{"formula": "Si0.5Ge0.5(100)-(2×1):H surface (initially one H per dimer atom) with HCl added at a coverage of 2.4 nm⁻²", "case": "recoil ejection of GeH2 from the surface, kick along the outward normal to the group GeH2 as a whole, which has 2 Ge-Ge bonds to the surface and whose Ge lies 3.11 Å below the highest atom, 1.22 nm² cell at 0 K, one trajectory after a recoil of 5.174 eV", "xc": "r2SCAN molecular dynamics", "force on GeH2 at 16.19 fs (positive back toward the surface) [eV/Å]": 2.87, "force on GeH2 at 31.59 fs (positive back toward the surface) [eV/Å]": 3.23, "force on GeH2 at 53.59 fs (positive back toward the surface) [eV/Å]": 2.78, "force on GeH2 at 91.53 fs (positive back toward the surface) [eV/Å]": 0.97, "force on GeH2 at 146.98 fs (positive back toward the surface) [eV/Å]": -0.24, "force on GeH2 at 196.54 fs (positive back toward the surface) [eV/Å]": 0.14}